Computed values

We ran r2SCAN on r2SCAN+rVV10 geometries on a free-standing (111) slab of cubic (Fm-3m) ZrO$_2$ with 5 cation layers (at -1.5% biaxial strain, bare, held to its symmetry) (remark: not checked against measurements; keeps its phase only while its symmetry is held) and found that its γ$_{surf}$ (mean of both faces, relative to the equally strained crystal) is 0.9 J/m², its energy difference ΔE relative to the undeformed monoclinic (P21/c) bulk crystal is 429.3 meV per cation and its size of the vacuum-level shift from one face to the other is 0.00 eV.